Calculated properties

| formula | symmetry | method | remark | formation energy per atom [eV atom⁻¹] |
|---|---|---|---|---|
| SrPbZr2O6 | Pmm2 | DFT (r2SCAN) | - | -3.1 |
| Ta2CuAl5 | P4/mmm, no. 123 | DFT (r2SCAN) | doubtful: it includes the strain energy of another functional's geometry | -0.2 |
| LaNiAl2 | Cmmm, no. 65 | DFT (PBEsol) | - | -0.5 |
| ScCrH2 | Pmmm | PET-OMat-S (machine-learned potential) | - | -0.1 |
| MgSnO2I2 | Pmm2, no. 25 | SevenNet-0 (machine-learned potential) | doubtful: it includes the strain energy of another functional's geometry | -1.4 |
| Sc2AlGaO6 | R3, no. 146 | DFT (PBE) | - | -2.9 |
| TiSiC2 | P3m1 | PET-OMat-S (machine-learned potential) | - | -0.1 |
| Cd3S2Se | I-4m2 | PET-OMat-S (machine-learned potential) | - | -0.6 |